Q: What does r2SCAN give for SnGe (C2/m) (+2.25% biaxial strain in (001), no Poisson relaxation)?
A: The density of states at the Fermi energy is 0.484 states/eV per atom.

Task: estimate the MACE-MPA-0 (machine-learned potential) result for Sn2Ag3Pd3 (Pmm2).
Answer: enthalpy of formation -0.25 eV/atom

Q: What does r2SCAN give for GeSi5 (P3m1)?
A: The cell volume per atom is 20.5 Å^3/atom.

Q: What does LDA give for δ-tungsten mononitride?
A: The density of states N(E) averaged over approximately EF ± 0.2 eV is 0.476 states/eV per atom and the mean Fermi velocity ⟨vF⟩ is 7.507 10⁵ m/s.